Zn2Cd2S2SeTe [Fmm2] by GAM => volume 27.3 Å³ per atom
AgPd$_5$Cd$_2$ [I4/mmm, no. 139] by SevenNet-l3i5 (machine-learned potential) => enthalpy of formation -0.27 eV per atom